DFT results

With r2SCAN+rVV10, we obtain for a freestanding Hf<sub>0.5</sub>Zr<sub>0.5</sub>O<sub>2</sub> membrane with (-111) faces and 5 cation layers, derived from the monoclinic P21/c polymorph (alternating Hf/Zr layers, coverage of 1 H<sub>2</sub>O per 44 Å² surface cell on each side) (remark: not checked against measurements; sensitive to the arrangement of H) a mean length of the bonds from μ_2-OH to cations on the higher-vacuum-level face of 2.16 Å and a mean QTAIM charge of OH bonded to 2 cations at the surface with the higher vacuum energy level of -0.67 e.

With r2SCAN+rVV10, we obtain for a vacuum-separated ZrO<sub>2</sub> (111) slab containing 5 cation planes and constructed from the non-centrosymmetric orthorhombic structure (space group Pca2_1) (polar axis ∥ c, biaxial strain ε = +3%, 1 × (OH⁻ on the +P face, H⁺ on the −P face) added per 49 Å² surface cell) (remark: not checked against measurements) an average bond length of OH coordinated to 2 cations on the negatively polarized surface of 2.24 Å and an average Bader charge of OH coordinated to 2 cations on the negatively polarized surface of -0.72 e.

With r2SCAN+rVV10, we obtain for an unsupported (101) nanosheet comprising 6 cationic layers of t-HfO<sub>2</sub> (P42/nmc) (2 adsorbed H<sub>2</sub>O per face per 45 Å² surface unit cell, indices based on a 3.6 × 3.6 × 5.2 Å unit cell) (remark: not checked against measurements; sensitive to the arrangement of H) an average bond length of OH bonded to 2 cations on the surface with the lower vacuum level of 2.12 Å and an atoms-in-molecules (AIM) charge averaged over OH species bonded to 2 cations on the face with the lower-lying vacuum level of -0.68 e.